- Hf₅ZrGa₂N₂ (Cm): PBEsol mean interatomic distance between gallium and its 8 nearest neighbouring atoms 2.814 angstrom